First-principles data

crystal & symmetry & case & method & atomic volume [Å3/atom] \\
\hline
LuInTa2O8 & P2 & +1.5% (001) biaxial strain & DFT-PBEsol & 12.5 \\
ordered GaSe0.25S0.75 & P3m1 & +2.4% (0001) biaxial strain & PBE+D3(BJ) & 23.2 \\